The Al–C complex (Al_C–C_i) in C (Fd-3m, cubic) (charge 0, spin 1/2, about C1 symmetry, nucleus: C with 4 C at 1.50 to 1.56 Å, 2.18 Å from the atom with the most spin) was studied in r²SCAN on HSE06 geometries (remark: in a test radical the isotropic part was over 25% off the all-electron value), where its isotropic HFCC for ¹³C equals 48.8 MHz and its anisotropic ¹³C HFC A_aniso (A∥ = A_iso + 2A_aniso) equals 4.19 MHz.
Si-site Ir (Ir_Si) in 4H-SiC (4H polytype, charge 0, spin 1/2, on the hexagonal site of Si, about Cs symmetry, nucleus: C with 4 Si at 1.88 to 1.89 Å, 4.76 Å from the atom with the most spin, mean of 2 alike) was studied in HSE06, where its isotropic HFCC for ¹³C equals 18.4 MHz, its anisotropic ¹³C HFC A_aniso (A∥ = A_iso + 2A_aniso) equals 1.60 MHz, its Voronoi atomic spin population ρ equals 0.018 electrons, its s-orbital spin population in the atom's PAW sphere equals 0.003 electrons and its l = 1 component of the spin population in the atom's PAW sphere equals 0.009 electrons.